- Ti_Ga-substituted α-Ga2O3 (R-3c) at an Ti fraction of 1.56% on the Ga site, 6.5×10²⁰ cm⁻³, neutral-dopant supercell, cell held at the pristine r2SCAN lattice, point symmetry 1 at the site, spin-orbit coupling omitted: TASK on r2SCAN geometries (remark: not checked against measurements; another form is close in energy, and other methods may prefer it) mean energy of the second-lowest majority-spin Ti d level in the conduction band above the valence band edge 7.09 eV, lower band edge of the next-to-lowest majority-spin Ti d level inside the conduction band, above E_V 7.06 eV, E_top(second-lowest Ti d level, majority spin, in CB) − E_VBM 7.12 eV, occupancy of the second-lowest spin-majority Ti d band inside the conduction band 0.0 %, Ti site projection of the second-lowest spin-majority Ti d-derived conduction-band state 62 %